Computed values

formula  symmetry  theory  calculated band-gap energy [eV]
Ta₉O₂₁(PO₄)  #82  HSE06  4.38